- As3Ga2In2P (11-20) [R3m], 8.2 Å thick film: DFT (LDA) surface formation energy 0.6 J/m²
- GaInS2 [P63mc]: PBE+D3 (remark: doubtful: it includes the strain energy of another functional's geometry) heat of formation -0.6 eV per atom
- scheelite-type MoO4Sr (001), 12.2 Å thick film: HSE06@PBE calculated E_g (direct) 5.473 eV
- MgTe2Zn (11-20) [P3m1], 13.4 Å thick film: DFT-PBE mean nearest-neighbour distance 2.686 Å, slab thickness between the outermost nuclei 11.85 Å, min. internuclear distance 2.602 Å
- Hf3N6Ti2Zr (100) [C2/m], 9.4 Å thick film: DFT (r2SCAN) vacuum work function 2.9 eV
- bcc Fe, Cr_Fe defect, 1 out of 32: DFT-PBE (remark: doubtful) DOS within ~0.4 eV of E_F 0.836 states/eV per atom, spin polarization near the Fermi level 18.14 %, net spin magnetisation per cell 68.83 μ_B, largest atomic spin magnetic moment 2.519 μ_B
- Ge2SeSnTe2 (11-20) [P3m1], 4.2 Å thick film: DFT-PBEsol (remark: doubtful: it includes the strain energy of another functional's geometry) surface formation energy 0.3 J/m²
- alpha-Ga2O3 (0001), 4.5 Å thick film: DFT (LDA) conduction band minimum below the vacuum level 4.4 eV [expt.: Ga2O3 (β): electron affinity 4 eV (bulk)]
- cubic GaN (110), 8.0 Å thick film: DFT-PBEsol (remark: doubtful: it includes the strain energy of another functional's geometry) surface formation energy 2.0 J/m²
- GeRu [Pm-3m], Pd_Ru defect, 1 out of 16: DFT-PBEsol (remark: doubtful) net spin magnetisation per cell 0.194 μ_B, largest atomic spin magnetic moment 0.063 μ_B
- MoSSe [C2/m]: PET-OMAD-S+D3(BJ) (machine-learned potential) average volume per atom 18 Å3/atom
- spinel Hf3N4, neutral V_N defect, 28-site supercell, μ_N at the N-rich limit: PET-OMat-S+D3(BJ) (machine-learned potential) formation energy E_f 4.2 eV